{"formula": "Al4La2NiPt3", "sg": "P-4m2", "case": "neutral vacant Pt site (VPt) (5-fold site), 30-atom cell, from the pure elements", "xc": "DFT (r2SCAN)", "formation energy E_f [eV]": 3.46}
{"formula": "CoO2Pd delafossite", "case": "O-site As (AsO), 1 in 14", "xc": "DFT-PBEsol", "remark": "doubtful", "near-Fermi-level density of states (DOS, window half-width ≈ 0.4 eV) [states/eV per atom]": 0.620}
{"formula": "Zr2AgAl2", "sg": "P4/mbm", "case": "(100) surface, 16.6 Å film", "xc": "SevenNet-l3i5 (machine-learned potential)", "γ_surf [J/m2]": 1.36}
{"formula": "As2Rh2Sr", "sg": "I4/mmm", "case": "As-site Sn (SnAs), 1 in 10", "xc": "WC", "remark": "doubtful: it includes the strain energy of another functional's geometry", "ΔE_sub [eV]": 0.54}